Simulation summary

With PBE+D3(BJ), we obtain for WVS₄ [P3̄m1] an electronic DOS in a window of about ±0.4 eV centered on the Fermi energy of 0.279 states/eV per atom, a spin polarization near the Fermi level of -18.46 % and a highest spin magnetic moment among all atomic sites of 0.714 Bohr magnetons. Calculations on IrCoSi₂ [Pmc2₁] with MACE-MPA-0 (machine-learned potential) yield a lowest optical-branch frequency at the BZ center (negative for an imaginary mode) of 92.66 cm-1. With r2SCAN+rVV10, we obtain for Zn₃GeO₄ [Cm] a mass per unit volume of 5.726 g/cm³, a mean NN distance of 1.966 Å, a lattice parameter a of 5.699 Å, a unit cell dimension b of 3.292 Å, a c-axis length of 10.46 Å and a ∠(a, c) of the conventional cell of 100.4 degrees. With DFT-HSE06, we obtain for ZrSi2O6 [C2] a theoretical Eg^dir of 7.049 eV. With DFT-PBE, we obtain for Gd₃SnC [Pm3̄m] (at the lattice parameters of Gd₃AlC) a highest spin magnetic moment among all atomic sites of 6.855 Bohr magnetons. With PET-OMat-S (machine-learned potential), we obtain for Mg₂AsI [P3m1] a VRH shear modulus G of 14.78 GPa, an isotropic Young's modulus in the Voigt–Reuss–Hill (VRH) scheme of 39.29 GPa, a c11 of 76.68 GPa, a c12 of 20.99 GPa, a c13 of 18.35 GPa and a c33 of 76.16 GPa. With DFT-PBEsol, we obtain for ordered Zr₀.₅Ti₀.₅O₂ [Pmma] ([010] axis strained uniaxially by +0.75%) a CBM effective mass of 0.70 m_0. Calculations on YSc₂AlN₄ [I4̄m2] with DFT-PBEsol yield a cell volume per atom of 11.5 Å³ per atom. Calculations on Co₂Ni₃Si₁₀ [R3̄m] (-1.6% (0001) biaxial strain) with DFT-PBE yield an electronic DOS in a window of about ±0.4 eV centered on the Fermi energy of 0.207 states/eV per atom. Calculations on SrPbZr2O6 [I-42m] (-1.5% biaxial strain in the (001) plane) with DFT-PBEsol yield a lattice parameter a of 5.667 Å, a c-axis length of 8.427 Å, a mass per unit volume of 7.036 g/cm³, a mean NN distance of 2.178 Å, a shortest Sr nearest-neighbour distance of 2.550 Å and a longest center-to-vertex distance in the Sr coordination polyhedron of 2.833 Å. Calculations on Ga4Al3P7 [R3m] with DFT (LDA) (remark: doubtful: it includes the strain energy of another functional's geometry) yield a ΔEf of -0.48 eV/atom. Calculations on wurtzite ZnS [P63mc] (+0.75% uniaxial strain along [0001]) with DFT-PBEsol yield an energy relative to the unstrained structure of 0.342 meV atom⁻¹ and a uniaxial tensile stress (negative in compression) of 0.935 GPa. Calculations on ordered NiSi₀.₇₅Ge₀.₂₅ [Pm] with PET-OMat-S (machine-learned potential) yield a ΔEf of -0.42 eV/atom. Calculations on Ba₂ZrSnO₆ [P4/mmm] with DFT-PBE yield a CBM effective mass of 0.31 m_0. With DFT (LDA), we obtain for NaCrSe₂ [R3̄m] ([11̄00] axis strained uniaxially by +1.5%) a theoretical band gap of 0.57 eV. With DFT (LDA), we obtain for HfTiGeSi3 [C2] a shortest Si nearest-neighbour distance of 2.563 Å and a longest center-to-vertex distance in the Si coordination polyhedron of 3.294 Å.